Calculations on the reaction Sr-O + H2 → Sr-H + H-O of one molecule with one Sr-O bond in amorphous phase of SrTiO$_3$ (typical Sr–O bond of 2.59 Å, with 7 O around the attacked Sr and 1 Ti plus 3 Sr on the leaving O, at angles of 89°, 97° and 110° to the bond, after reaction) with r2SCAN+rVV10 (remark: a learned potential made the glass; other bonds change too; reducing the cations instead may be far more favourable; the attacked bond doesn't fully break) yield a distance of the departing oxygen atom from the attacked strontium atom of 2.77 Å, a Sr(attacked)–H(attacking, from the molecule) distance of 2.64 Å, a distance d(H–H) between the molecule's attacking atom and the atom being transferred of 2.13 Å and an O···H distance (leaving atom to transferred atom) of 1.02 Å.